Calculated properties

Compound  Symmetry  Case  Method  E_form [eV]
rhombohedral La₆IrO₁₂ (lanthanum iridium oxide)  R3̄  neutral lanthanum-site vacancy, supercell size: 38 atoms, reference: pure elements  GGA-PBEsol  11.65
tetragonal Mo₅CuAl₂ intermetallic  P4̄m2  neutral copper on the aluminum site, supercell size: 32 atoms, reference: pure elements  MACE-MPA-0 (machine-learned potential)  1.29